DFT results

- Li6Mg2Ta5Sb5O30 (space group P1): r²SCAN compression modulus 145 GPa
- BaCu6O4 (space group P21/c), temperature: 300: Boltzmann equation in PET-MAD, on a structure that the potential relaxed and DFT didn't coherence fraction κC/κL at room temperature (MLIP, BTE) 62.60 %, Γ_4ph/Γ_total of heat-carrying modes (300 K, BTE, ML potential) 20.8 %, phonon mean free path at 50% cumulative lattice thermal conductivity at room temperature (BTE, machine-learning potential) 1.6 nm, κph(300 K) along a from Boltzmann transport with a machine-learned force field 0.54 W m⁻¹ K⁻¹, BTE-calculated LTC along the b axis at room temperature using a machine-learning force field (MLFF) 0.60 W m⁻¹ K⁻¹, c-axis lattice thermal conductivity at room temperature from the Boltzmann transport equation with a machine-learned potential 0.61 W m⁻¹ K⁻¹
- Sc20Zr7N26 (space group R3m), wavelength: 555, thickness: 200: PBEsol, from the optical spectrum free-carrier plasma frequency ωp 3.90 eV
- CsBaP (space group P4/nmm): r2SCAN+rVV10 crystallographic density Dx 4.00 g/cm^3, crystal binding energy relative to isolated atoms 3.06 eV per atom
- GaGeAs2 (space group P-3m1, trigonal), carriers: holes: HSE06 with spin-orbit coupling where it matters, at 300 K valence-band DOS effective mass md* from HSE06 0.89 m_e
- GeSiS4 (space group I-4, tetragonal): TASK theoretical difference between the minimum direct gap and the fundamental gap with the TASK functional 0.21 eV
- Ba4Bi2O (space group I4/mmm), temperature: 300, bands: hse06, doping: 20: r2SCAN's bands fitted to HSE06's (with spin-orbit coupling) band gap (+) or band overlap (−) of the band structure used, in HSE06 with SOC 0.48 eV
- BP (space group P63/mmc): HSE theoretical band gap 1.16 eV [observed: BP (adamantine, F-43m): band gap 2.0 eV (300 K)]
- Ti3O (11-26) (space group R-3c, rhombohedral): r²SCAN E_surf 2.27 J/m²
- V2WO8 (space group Cmm2): HSE theoretical band gap 2.37 eV
- OsGaAl (space group Fdd2, orthorhombic): r²SCAN ΔEf -0.43 eV per atom
- Rb2PtAs2 (space group Cmcm, orthorhombic): r2SCAN+rVV10 crystallographic density Dx 5.72 g/cm^3, energy relative to the most stable decomposition products -10 meV/atom, crystal binding energy relative to isolated atoms 3.37 eV per atom
- tantalum mononitride (TaN) (space group I41md, tetragonal): r²SCAN theoretical smallest direct gap 1.06 eV
- nickel dioxide (NiO2) (space group Fd-3m, cubic): r2SCAN+U shear modulus 73 GPa, Young modulus 182 GPa
- Cu2GaRhO4 (space group P-3m1, trigonal): r2SCAN+U ΔEf -1.24 eV per atom
- Pd3SnO8 (space group Pm, monoclinic), temperature: 300: Boltzmann equation in r2SCAN orientation-averaged phonon thermal conductivity at room temperature from r²SCAN Boltzmann transport calculations 47.57 W m⁻¹ K⁻¹, smallest principal value of the lattice thermal conductivity tensor at room temperature calculated with the r²SCAN functional 4.16 W m⁻¹ K⁻¹, lattice thermal conductivity anisotropy κ_max/κ_min at room temperature (r2SCAN) 25.2, mean phonon Γ/ω (r2SCAN, 300 K) 0.4 %, fractional contribution of intermode tunnelling to κph at room temperature from the phonon Boltzmann equation in r2SCAN 0.63 %
- Zn2SiAs3 (space group Imm2): r²SCAN square root of the Fermi-surface average of v_F² 7.01 10⁵ m/s, plasma frequency for light polarized along a 5.59 eV, intraband plasma frequency for b-axis polarisation 0.91 eV, c-axis plasma frequency 1.24 eV
- 3R-tungsten diselenide: r2SCAN+rVV10 theoretical smallest direct gap 1.70 eV, theoretical energy gap including spin-orbit interaction 1.01 eV [observed: WSe2 (2H): band gap 1.2 eV (indirect, bulk, approximate); WSe2 (2H, P63/mmc): smallest direct gap 1.78 eV (single crystal, 117 K, A exciton series limit, n = 2 to 5, thickness above 200 nm, exciton absorption series)]
- LiAl(N3)N (space group Pmn21, orthorhombic): HSE theoretical smallest direct gap 4.21 eV
- Mg3B4H2 (space group P-3m1, trigonal), spin-orbit: if heavy: r2SCAN with the coupling to phonons γ (r2SCAN, with SOC correction if any) 6.94 mJ/(mol K²)
- Fe5O8 (space group F-43m, cubic), double counting: following, bands: pbesol, kelvin: 600: PBEsol+DMFT at 600 K, paramagnetic, with an assumed rate for phonons electrical resistivity at 600 K from dynamical mean-field theory 579 uOhm cm, DFT+DMFT thermopower S(600 K) 96 uV/K
- Cs3Ge (space group C2, monoclinic), wavelength: 555, thickness: 200: r²SCAN lowest plasma energy ħω_p over all polarisations 1.25 eV, ratio of the two largest principal plasma energies (smaller/larger) 0.98, transparency bandwidth above the lowest plasmon energy 0.00 eV, R at 555 nm 12 %, plasmonic FOM (−Re ε/Im ε) at 555 nm 0.00, lightness L* 43
- LiMg6Ga3 (space group P63mc, hexagonal): GGA-PBEsol compression modulus 43 GPa
- yttrium monocarbide (YC) (space group C2/m, monoclinic): anisotropic Eliashberg theory in r2SCAN superconducting transition temperature from anisotropic Eliashberg theory in r2SCAN, including any correction for spin-orbit coupling 4.1 K
- YBi3Te6 (space group R-3m, rhombohedral): r2SCAN+rVV10 ΔEf -0.61 eV per atom
- Sr7Bi3O2 (space group I4/mmm): the Boltzmann equation for a metal (on r2SCAN's electron-phonon coupling, with PBEsol's spin-orbit correction) electron mean free path λ at room temperature (r2SCAN, with any SOC correction) 6.6 nm, resistivity due to phonon scattering at room temperature, calculated with the r2SCAN functional and any correction for spin-orbit interaction 107.18 uOhm cm, ρ(300 K) for 8 nm × 8 nm wire (r2SCAN, SOC-corrected where applicable) 133.6 uOhm cm, r2SCAN Drude scattering time τ of electrons at room temperature, including any SOC correction 13.1 fs, maximum-to-minimum directional resistivity ratio 2.63, phonon-limited electrical resistivity at room temperature in the lowest-resistivity direction 85.02 uOhm cm
- CsRbCd2Br6 (02-21) (space group R32, rhombohedral): r2SCAN+rVV10 E_surf 0.27 J/m²
- Ga2Se5 (space group C2): r2SCANh ΔEf -0.49 eV per atom
- Cd2Sn2Sb3 (space group R-3m, rhombohedral): r²SCAN square root of the Fermi-surface average of v_F² 6.36 10⁵ m/s, plasma frequency for light polarized along a 3.99 eV, intraband plasma frequency for b-axis polarisation 3.99 eV, c-axis plasma frequency 2.94 eV
- CuPdSe2Cl (space group Pnma, orthorhombic): r2SCAN+rVV10 shear modulus 29 GPa, Young modulus 78 GPa
- LaBiTc2O10 (space group Pc, monoclinic): r2SCANh net spin moment 0.00 μB per atom
- Sn3WO6 (001) (space group P21/m, monoclinic): r²SCAN IP 5.47 eV